DFT results

[r2SCAN] CoMn3Sc2 (Cmcm): average spin moment ms per Co site including the moments it induces = 0.43 μB